## near-interface Ga dangling bond with three N back-bonds at SiO2 on both polar faces of GaN, 0.7 Å into the GaN from interface 1, the Ga face, (0001), of GaN against SiO2, total charge 0, reaction: among the atoms of Ga• + HF, a step that breaks N-Ga, Ga-F and O-H and forms Ga-H, Ga-F and Ga-O
RPBE results
remark: one path at one site in one model; a more direct path may be much lower; more than one step, with one saddle converged; not checked against measurements
forward activation energy: 1.94 eV
reverse barrier: 0.52 eV

## an adlayer of SiH on Si-terminated PtSi(011) (axes b < a < c), 1.58 nm² cell
r²SCAN+rVV10//rev-vdW-DF2 results
remark: not checked against measurements
mean reaction energy per adsorbate for forming the adlayer from SiH4(g) and H2(g), at 12.0 nm⁻²: -0.32 eV

## amorphous HfO2 with 6.7 OH per nm², reaction [C6H5S]* + Hf(NMe2)4 → NMe2* + [C6H5S]Hf(NMe2)3 (Hf(NMe2)4 = tetrakis(dimethylamido)hafnium) at a full inhibitor layer of benzenethiol (bound by PhSH + OH* → C6H5S* + H2O; 4.2 per nm²), less one molecule per cell,, 1.19 nm² cell, gas at 10 Pa
transition-state theory on optB88-vdW//r²SCAN+rVV10 results
remark: not checked against measurements; from a constrained structure, not a true saddle; one patch of a glass that a learned potential made; the true top may be higher; with estimated vibrations
Arrhenius activation energy of the reaction from the adsorbed state at 250 °C: 0.23 eV
log10 of the rate constant from the adsorbed state in s⁻¹ at 250 °C: 6.9
decadic logarithm of the reverse reaction rate constant, k in s⁻¹, at 250 °C: 11.7
lg of the reactive collision probability at the surface at 250 °C: -2.2

## the gas-phase dissociative ionization e⁻ + IrI3 → IrI2⁺ + I + 2 e⁻
B2GP-PLYP-D3(BJ)//ωB97X-D3(BJ) results
remark: not checked against measurements; includes a large, rough spin-orbit shift; a ground state's spin is unsure
thermochemical reaction threshold ΔE(0 K): 10.58 eV